First-principles data

Formula & System & Method & Mean initial-state Ru 3d5/2 core-level binding energy [eV] & Range of initial-state Ru 3d5/2 binding energies across sites [eV] \\
\hline
B2 RuSi & element: Ru & r2SCAN, initial state alone & 279.96 & 0.00 \\